Computed values

At the r2SCAN+rVV10 shifted to the HSE06 gap level, BaGeTe3 (#12) shows a calculated absorption onset relative to the band gap of 0.31 eV, an absorption threshold for vertical transitions at α = 10 μm⁻¹ of 1.63 eV, a linear absorption coefficient (direct transitions, 589 nm) of 22 per μm and a limiting efficiency of a 0.5-micrometre-thick solar cell based on the direct absorption spectrum of 26.0 %.
According to r2SCAN+rVV10 shifted to the HSE06 gap, Ca5Sb4 (#64) has a calculated absorption onset relative to the band gap of 0.52 eV, an absorption threshold for vertical transitions at α = 10 μm⁻¹ of 2.21 eV, a linear absorption coefficient (direct transitions, 589 nm) of 6.4 per μm and a limiting efficiency of a 0.5-micrometre-thick solar cell based on the direct absorption spectrum of 3.6 %.